## IrO$_{2}$(100) [P4$_{2}$/mnm]/NaH(100) [Fm-3m] interface
r²SCAN+rVV10 results
d$_{min}$ (film–substrate): 1.56 angstrom
interface dipole potential step ΔV: 1.69 eV

## Mn electrode on a-HfSiO$_{4}$
r2SCAN meta-GGA results
remark: a learned potential made the glass; this method failed a lab check: effective work function on HfO₂
WF_eff: 4.399 eV

## La(0001) [P6$_{3}$/mmc]/GeTe(111) [Fm-3m] interface
r²SCAN+rVV10 results
d$_{min}$ (film–substrate): 2.75 angstrom
interface dipole potential step ΔV: -0.99 eV

## Pd(111)/Ti$_{2}$N(111) (anti-rutile type)
r²SCAN+rVV10 results
remark: this method failed its lab check
work of separation: 3.97 J/m2
adhesion energy W$_{ad}$ (capped at twice the metal's surface energy): 3.78 J/m2
Young's contact angle: 0 °

## Pnma LaYO3(100) on Ia-3 Lu2O3(110)
r²SCAN+rVV10 results
work of separation: 1.58 J/m2
d$_{min}$ (film–substrate): 2.05 angstrom
interface dipole potential step ΔV: 0.64 eV

## Ta2AlC on InGaP2(110)
r²SCAN with HSE06 band edges results
remark: this method failed its lab check
Φ$_{Bn}$: 0.56 eV
Φ$_{Bp}$: 1.17 eV

## Cr$_{3}$C$_{2}$(101) [Pnma]/SrAs(10-10) [P-62m] stack
r²SCAN+rVV10 with HSE06 band edges results
remark: this method failed a lab check: a barrier's change between two metals on one substrate
Φ$_{Bn}$: -0.05 eV
Φ$_{Bp}$: 0.62 eV

## Ti$_{5}$Se$_{4}$(110) [I4/m]/BaCu$_{2}$Se$_{2}$(100) [Pnma] interface
r²SCAN+rVV10 results
d$_{min}$ (film–substrate): 2.42 angstrom
interface dipole potential step ΔV: -1.08 eV

## InAs0.125P0.4375Sb0.4375/AlAs0.125Sb0.875 on GaSb(001)
HSE06 with spin–orbit coupling results
conduction-band offset (second layer minus the first layer): 0.954 eV
valence-band offset (first layer minus the second layer): 0.141 eV
calculated band gap E$_{g}$ of the first layer: 0.414 eV
calculated band gap E$_{g}$ of the second layer: 1.508 eV

## AlGaAs$_{2}$(100) [P-4m2] [zincblende (110)]/NbBO$_{4}$(100) [I4$_{1}$/amd] interface
r²SCAN+rVV10 results
work of separation: 1.56 J/m2
d$_{min}$ (film–substrate): 1.79 angstrom
interface dipole potential step ΔV: -0.06 eV

## Nd$_{2}$O$_{3}$(01-11) [P-3m1]/ZrO$_{2}$(100) [Pca2$_{1}$]
r²SCAN+rVV10 with HSE06 band edges results
remark: 4f levels left out
valence-band offset (film minus the substrate): 1.04 eV
conduction-band offset (film minus the substrate): 0.81 eV

## ZnTe(110) contacted by NiAl
r2SCAN meta-GGA results
interfacial energy: 1.38 J/m2

## Zr$_{3}$Ge(110) [P4$_{2}$/n]/WS$_{2}$(0001) [P6$_{3}$/mmc] stack
r²SCAN+rVV10 with HSE06 band edges results
remark: this method failed a lab check: a barrier's change between two metals on one substrate
Φ$_{Bn}$: 0.57 eV
Φ$_{Bp}$: 0.93 eV

## CaIn$_{2}$P$_{2}$(10-10) [P6$_{3}$/mmc]/LiAlSi(110) [F-43m] interface
r²SCAN+rVV10 results
work of separation: 1.04 J/m2
d$_{min}$ (film–substrate): 2.43 angstrom
interface dipole potential step ΔV: -0.75 eV

## AgAlSe$_{2}$(101) [I-42d]/AgGaSe$_{2}$(101) [I-42d] interface
r²SCAN+rVV10 results
work of separation: 1.07 J/m2
closest approach of atoms across the junction: 2.39 angstrom
interfacial dipole shift: 0.27 eV

## Ca electrode on a-ZrO$_{2}$
r2SCAN meta-GGA results
remark: a learned potential made the glass; this method failed a lab check: effective work function on HfO₂
WF_eff: 3.549 eV